First-principles data

We ran HSE06 on r2SCAN geometries on an In atom (bonded to 6 O; 2.90 Å from the defect) at interstitial H (charge -1; as H on metal; nearest metals Ga at 1.7 Å, Zn at 1.8 Å, Ga at 2.5 Å, In at 2.9 Å and In at 3.2 Å) in InGaZnO₄ quenched into the amorphous state at 3 K ps⁻¹ (remark: such values missed their lab check, which had only other elements; a learned potential made the glass; usually not the lowest form at this charge) and found that its ¹¹⁵In quadrupole coupling C_Q (eQV_zz/h) is -332 MHz.